Computed values

formula & space group & system & method & remark & result \\
\hline
AuZnGa$_2$ & P2$_1$/m, #11 & - & DFT-r2SCAN & - & V$_{zz}$(Au) 6.68 ×10²¹ V/m²; asymmetry parameter η of the Au EFG tensor 0.41; Au quadrupolar coupling constant C$_Q$ (absolute value) 88.4 MHz; position of the highest-frequency peak in the gold NQR spectrum 45.4 MHz \\
Sr4Cu2O7 & P21/c & - & r2SCAN + spin-orbit coupling & The undoped crystal's own electrons and holes change the coefficient by 10 μV/K or more up to 10¹⁹ per cm³ at 900 K, and the second set's often at heavier doping and lower temperature too. Those values hang on the gap, and on giving electrons and holes the same relaxation time. r2SCAN usually makes a gap too narrow & 900 K conductivity-to-relaxation-time ratio (undoped) 0.012 ×10¹⁸ per Ω m s \\
NaSr$_3$MoO$_6$ & C2/c, #15 & - & r2SCAN+U & - & c-axis electron effective mass 1.3 m_e; electron effective mass m* parallel to the reciprocal axis a* 1.7 m_e; electron effective mass along the b axis 22 m_e \\
2H-tungsten(IV) selenide & - & Pd-for-W substitution, growth conditions most conducive to defect formation & r2SCAN+rVV10 with HSE06 band edges & - & formation energy (E$_F$ = E$_g$/2) 2.78 eV \\
F-43m TaRuSb(110) on Pn-3m Cu2O(110) & - & - & r2SCAN+rVV10 & - & ideal work of separation (W$_{sep}$) 2.28 J/m^2; interface dipole Δ 0.63 eV \\
K$_3$VO$_3$S & P2$_1$/m, #11 & S antisite on the O site, site 2e, (x, y, z) = (0.69, 0.25, 0.52), μ limit with the lowest defect E$_{form}$ & r2SCAN with HSE06 band edges & further charges may be stable & formation energy (charge +2, Fermi level at VBM) -0.64 eV; formation energy (charge +1, Fermi level at VBM) -0.43 eV; formation energy (charge 0, Fermi level at VBM) 0.38 eV \\
CrN (100)/Cs$_2$O (10$\bar{1}$4) stack & - & - & r2SCAN+rVV10 with HSE06 band edges & this method missed its lab check & hole barrier from CrN into Cs$_2$O 1.29 eV; electron barrier from Cs$_2$O into CrN 0.62 eV \\
NaAuO & I4/mmm, #139 & recoil-free γ-ray resonance absorption by gold-197 & DFT-r2SCAN & - & QS(Au) -3.90 mm/s; V$_{zz}$(Au) -36.5 ×10²¹ V/m²; asymmetry parameter η of the Au EFG tensor 0.18 \\
Ca2Rh3PtSn4 & P-4m2 & - & DFT-r2SCAN & - & V$_{zz}$(Pt) 7.69 ×10²¹ V/m²; asymmetry parameter η of the Pt EFG tensor 0.00 \\
YCo3 & R-3m & - & r2SCAN + spin-orbit coupling & - & magnetocrystalline anisotropy coefficient -0.92 MJ/m³; E$_{MAE}$ -0.13 meV per magnetic atom \\
C18H13N3O3 & P-1 & - & r2SCAN+rVV10 shifted to the HSE06 gap & - & real part of the complex refractive index at 589 nm 3.13 \\
BiMn$_2$O$_2$(PO$_4$) & Pnma, #62 & at a temperature of 300 K & r2SCAN+U & - & Λ$_{median}$ of heat-carrying phonons 7.9 nm; median τ of heat-carrying phonons 4.6 ps \\
Ca$_6$Pd$_3$Pt & P2$_1$/m, #11 & - & DFT-r2SCAN & - & V$_{zz}$(Pt) -18.2 ×10²¹ V/m²; asymmetry parameter η of the Pt EFG tensor 0.75 \\
MnFe$_6$B$_2$ & Immm, #71 & - & r2SCAN + spin-orbit coupling & - & E$_{MAE}$ 0.039 meV per magnetic atom \\
LaZnSbO & P4/nmm & F on O's site, in the growth that favours it most & r2SCAN with HSE06 band edges & further charges may be stable & formation energy (E$_F$ = E$_g$/2) 0.15 eV \\
Ca$_2$La$_3$Sn$_3$ & P6$_3$/mcm, #193 & - & DFT-r2SCAN & - & DOS(E$_F$) (with SOC) 0.11 per eV per atom \\